{"compound": "CrAu₄(121) surface", "space_group": "I4/m, No. 87", "method": "r2SCAN meta-GGA", "surface energy γ [J m-2]": 1.0}
{"compound": "ZnAlSbTe", "space_group": "Pmm2", "method": "r2SCAN+rVV10", "formation energy per atom [eV/atom]": -0.3}
{"compound": "Er₃CuAu₂Al₃", "space_group": "P6̄2m, No. 189", "method": "r2SCAN meta-GGA", "G [GPa]": 49, "elastic modulus (E) [GPa]": 126}
{"compound": "Mg₆GeO₈", "space_group": "Fm3̄m, No. 225", "method": "HSE06 hybrid DFT", "average volume per atom [Å³ per atom]": 10}
{"compound": "KAlTe₂(112̄) surface", "space_group": "C2/c, No. 15", "method": "r2SCAN+rVV10", "surface energy γ [J m-2]": 0.4}
{"compound": "Pr₂PdO₄", "space_group": "Cmce, No. 64", "method": "r2SCANh", "remark": "4f moments left out", "total magnetic moment per atom [μB/atom]": 0.0}
{"compound": "Zr3Ru", "space_group": "P4/mmm", "system": "(001) surface", "method": "r2SCAN meta-GGA", "energy of adsorption of H₂O (r²SCAN meta-GGA) [eV]": -1.00, "energy of adsorption of NH₃ (r²SCAN meta-GGA) [eV]": -1.06, "H₂O adsorption energy minus NH₃ adsorption energy with the r2SCAN meta-GGA functional [eV]": 0.059}
{"compound": "Zn3BeS4", "space_group": "I-42m", "system": "(110) surface", "method": "HSE06, as a correction to r2SCAN+rVV10", "ionisation energy calculated with HSE06 [eV]": 6.84, "HSE06 electron affinity of the most stable surface [eV]": 2.78}
{"compound": "Co₂Pd", "space_group": "I4/mmm, No. 139", "method": "r2SCAN meta-GGA", "bulk modulus K [GPa]": 189}
{"compound": "InAl₂N₃", "space_group": "Cmc2₁, No. 36", "method": "a calculation of effective masses (r2SCAN on HSE06's structure, without spin-orbit coupling)", "energy of the lowest opposite-spin conduction state above the conduction band minimum [eV]": 0.00, "CB to CB+1 separation ΔE at the CBM k-point [eV]": 2.41, "minimum VB1–VB2 splitting over states near the VBM [eV]": 0.00, "effective hole mass mh* along the direction of smallest mass [m_e]": 0.83, "hole effective mass in the heaviest direction [m_e]": 2.92, "abs(Ev↑ − Ev↓) [eV]": 0.00}
{"compound": "Zr₃Co₈In", "space_group": "P3m1, No. 156", "method": "r2SCAN meta-GGA", "remark": "the magnetic order is undecided", "total magnetic moment per atom [μB/atom]": 0.9}
{"compound": "Zr₃Ru₄Ga", "space_group": "P4/mmm, No. 123", "system": "Ca in dilute solid solution", "method": "r2SCAN meta-GGA", "solution enthalpy ΔH_sol of calcium [eV]": 0.63, "E_sol(Ca) at the solubility limit [eV]": 0.90, "ΔV_rel(Ca) [Å³]": 9.2}
{"compound": "CaGdO2", "space_group": "R-3m", "system": "(0001) surface", "method": "r2SCAN+rVV10", "surface energy γ [J m-2]": 1.3}
{"compound": "BaZn₂O₃", "space_group": "Immm, No. 71", "system": "manganese interstitial (Mnᵢ)", "method": "the study of a defect (r2SCAN, against HSE06's band edges)", "ΔHf of the defect at EF = E_VBM + Eg/2 in its most favorable growth limit [eV]": 2.99, "interstitial E_f at EF = Eg/2 (elemental chemical potential) [eV]": 1.96}
{"compound": "tetragonal ZrAl₃(116) surface", "method": "r2SCAN meta-GGA", "work function [eV]": 4.2, "experiment": "ZrAl3 (phase not stated): work function = 3.31 eV (1400 K, approximate)"}
{"compound": "spinel Y2CdSe4", "space_group": "Fd-3m", "method": "HSE06 hybrid DFT", "theoretical minimum direct band gap [eV]": 1.48, "theoretical band gap including spin-orbit coupling [eV]": 1.33}
{"compound": "CuPtS₂", "space_group": "C2/m, No. 12", "system": "neutral copper monovacancy (V_{Cu}), Cu-rich", "method": "r2SCAN meta-GGA", "E_form [eV]": 0.1}
{"compound": "LaFeRhSi₂", "space_group": "I4̄m2, No. 119", "method": "r2SCAN meta-GGA", "formation energy per atom [eV/atom]": -0.8}
{"compound": "Ga₈P₈TeSe₃₁", "space_group": "P1, No. 1", "method": "optB86b-vdW", "average volume per atom [Å³ per atom]": 28}
{"compound": "InGaSe₃", "space_group": "P6₁, No. 169", "method": "r2SCAN+rVV10", "bulk modulus K [GPa]": 33}
{"compound": "orthorhombic perovskite PrInO₃", "method": "derived from HSE06, and from the study of doping limits (r2SCAN, against HSE06's band edges)", "energy difference between the n-type and p-type doping limits [eV]": 3.31}
{"compound": "Nb₅P₄(110) surface", "space_group": "I4/m, No. 87", "method": "r2SCAN meta-GGA", "work function [eV]": 4.1}
{"compound": "A15 Mo₃Ir(310) surface", "method": "r2SCAN meta-GGA", "surface energy γ [J m-2]": 3.0}
{"compound": "SnSbSe₂Cl", "space_group": "C2/m, No. 12", "method": "r2SCAN+rVV10", "total magnetic moment per atom [μB/atom]": 0.0}
{"compound": "ScTe", "space_group": "Fm-3m", "method": "r2SCAN+rVV10", "bulk modulus K [GPa]": 70}
{"compound": "TiGeSi(010) surface", "space_group": "Cmcm, No. 63", "method": "RPBE", "Ead of H using RPBE [eV]": 0.13, "RPBE-calculated adsorption energy E_ads for OH [eV]": 0.014, "difference in adsorption energy (H minus OH) calculated with the RPBE functional [eV]": 0.12}
{"compound": "Nd₅AgTe₄", "space_group": "I4/m, No. 87", "method": "r2SCAN meta-GGA", "remark": "4f levels left out", "theoretical bandgap [eV]": 0.0}
{"compound": "TiTaN2", "space_group": "P4/mmm", "system": "(110) surface", "method": "r2SCAN+rVV10", "work function [eV]": 2.9}
{"compound": "Ba₂MnTeO₆", "space_group": "Fm3̄m, No. 225", "method": "HSE06 hybrid DFT", "total magnetic moment per atom [μB/atom]": 0.0}
{"compound": "NaCu₃O₂(010) surface", "space_group": "Ibam, No. 72", "method": "r2SCAN meta-GGA", "ionization potential (IP) [eV]": 4.6}
{"compound": "SrNi₂Ge", "space_group": "P6₃/mmc, No. 194", "method": "r2SCAN+rVV10", "theoretical bandgap [eV]": 0.0}
{"compound": "PaZr2", "space_group": "Cmcm", "method": "r2SCAN+rVV10", "bulk modulus K [GPa]": 93}